Computed values

When the gas-phase reaction ZnCl(NSi2H6) → ZnCl + NSi2H6 (NSi2H6: disilylamido) is calculated with r2SCAN-D4//PBE0-D3(BJ) (remark: not checked against measurements), the enthalpy of bond dissociation at 298 K is 353.9 kJ/mol.
When GeRuSc in P-62m, #189 (cell and coordinates from the r²SCAN meta-GGA) is calculated with LAK, the product of bulk resistivity and electron mean free path for current along a, with constant mean free path is 389 ×10⁻¹⁶ Ω m², the ρ₀λ product along c (constant mean free path approximation) is 10.8 ×10⁻¹⁶ Ω m² and the resistivity scaling figure of merit ρλ (constant-λ approximation, from orientation-averaged σ) is 30.6 ×10⁻¹⁶ Ω m².